Computed values

ωB97M-V//r²SCAN+rVV10 predicts that the reaction O-[C3H9Si]* + HfCl4 → O-HfCl3* + [C3H9Si]Cl at a full inhibitor layer of (dimethylamino)trimethylsilane (bound by SiMe3(NMe2) + H* → SiC3H9* + C2H7N; 2.8 per nm²) on hydroxyl-covered wurtzite ZnO(0001) (bridging OH coverage 5.6 nm⁻²) (1.44 nm² of surface per supercell) (remark: not checked against measurements; the polar slab has an unscreened field; the top may be a constrained point on the way into the layer) has a transition-state energy relative to the separated reactants of 0.06 eV.
ωB97M-V//r²SCAN+rVV10 gives the reaction Ru(acac)2(CO)2 → Ru(acac)(CO)2* + acac* (Ru(acac)2(CO)2 = bis(acetylacetonato)dicarbonylruthenium) on hydroxylated (-111) surface of monoclinic ZrO₂, with 4.5 bridging OH groups per nm² (1.33 nm² of surface per supercell) (remark: r2SCAN+rVV10 missed its lab check on barriers; a higher saddle may lie on the way) a transition-state energy relative to the separated reactants of -0.90 eV.